DFT results

La2Au3Ga (Pmm2) by DFT (PBEsol) => density of states within about 0.2 eV of the Fermi level 0.636 states/eV per atom, shear modulus (Hill average) 28.08 GPa, Young's modulus (Hill average) 75.76 GPa, Poisson's ratio (Hill average) 0.349, longitudinal speed of sound in a polycrystal 3.267 km/s, transverse speed of sound in a polycrystal 1.574 km/s
BaBiBS4 (C2/m) by r2SCAN meta-GGA => formation energy -1.13 eV/atom
Ba2LuO3Br (P4/nmm) by r²SCAN+D3(BJ) => hole mass (harmonic mean over directions) 1.525 m_e
Ca2PdO4 (Cmmm) by DFT (PBEsol) => volume 14.1 Å³/atom
CsRb3Te2 (P-4m2) by HSE06 hybrid DFT => formation energy -1.12 eV/atom
B1 CdS, +4.5% uniaxial strain along [001], other dimensions held by r2SCAN meta-GGA => theoretical smallest direct gap 1.948 eV [experimental value: unstrained CdS (wurtzite, P63mc): band gap = 2.42 eV (at Γ)]
CdZn2SeTe2 (P2), -1.2% uniaxial strain along [010] by r2SCAN meta-GGA (remark: without LO-TO splitting) => highest zone-center phonon 197 cm-1
LaPbSbO6 (P312) by r2SCAN meta-GGA (remark: doubtful) => hole mass (harmonic mean over directions) 3.445 m_e
Zr4Ag4Al3Ga (Imm2) by HSE06 hybrid DFT => formation energy -0.33 eV/atom
InAl2BAs4 (Amm2) by r2SCAN meta-GGA => formation energy -0.22 eV/atom
ilmenite-type ZnGeO3 by DFT (PBEsol) => formation energy -1.65 eV/atom
Sr2IrZnC (P4/mmm) by HSE06 hybrid DFT => theoretical band gap 0.00 eV
MgCd3SeTe3 (P3m1), +0.75% uniaxial strain along [11-20] by r2SCAN meta-GGA => lowest optical phonon at the zone centre (negative if imaginary) 24.82 cm⁻¹
rock-salt MgSe (Fm-3m), -2.25% uniaxial strain along [111] by r2SCAN meta-GGA (remark: without LO-TO splitting) => highest zone-center phonon 191 cm-1
Au2AsPSe8 (P1) by vdW-DF-cx => formation energy 0.11 eV/atom
L12 Ni3Ge (Pm-3m), -4.5% biaxial strain in the (111) plane by rVV10 => volume 11.0 Å³/atom
Mg4Te7O (R3) by DFT-LDA => theoretical band gap 0.28 eV
AgNi2VS4 (P-42m) by optB86b-vdW (remark: doubtful: it includes the strain energy of another functional's geometry) => formation energy -0.61 eV/atom
TaCoGe (F-43m) by PBEsol+DMFT => largest lasting moment of a d shell in the paramagnet 0.023 μB, largest instantaneous moment of a d shell 1.372 μB
Mg5HgO6 (Amm2) by r2SCAN meta-GGA => volume 12.1 Å³/atom
HfSn4S6Se4 (P3m1), +1.5% biaxial strain in the (0001) plane, other dimensions held by DSH => theoretical smallest direct gap 1.853 eV
LaLiZn2Al (Imm2) by HSE06 hybrid DFT (remark: doubtful: it includes the strain energy of another functional's geometry) => formation energy -0.26 eV/atom
Mg3ZnTe4 (R-3m) by DFT (PBEsol) => formation energy -0.64 eV/atom
TlIn3F4 (I4mm) by rVV10 => electron effective mass 0.32 m_e
Hf2Pd3Ag (P4mm), +0.5% uniaxial strain along [001] by PET-OMat-S (machine-learned potential) => energy relative to the unstrained cell 0.231 meV/atom, uniaxial stress, positive in tension 0.816 GPa
InAl4Sb2P3 (Cm) by DFT (PBEsol) => bulk modulus 67 GPa
HfZrNbTe6 (P3m1) by DFT-LDA => theoretical band gap 0.00 eV
CsLaHgBr6 (P312), at 1 GPa by r2SCAN meta-GGA => volume 39.3 Å³/atom
SnSi2Ge2O9 (C2) by MACE-MPA-0 (machine-learned potential) => highest zone-centre vibration of the computed cell 1042 cm⁻¹, energy of mixing from SnGe4O9 and SnSi4O9 in the C2 structure -18.63 meV/atom
SnGeO4 (I-4m2), -2.4% biaxial strain in the (001) plane by DFT (PBEsol) => volume 11.9 Å³/atom
In6TeS12 (R-3) by DFT (PBEsol) (remark: without LO-TO splitting) => highest zone-center phonon 302 cm-1
KNaRbIrH6 (F-43m) by B1WC => volume 14.3 Å³/atom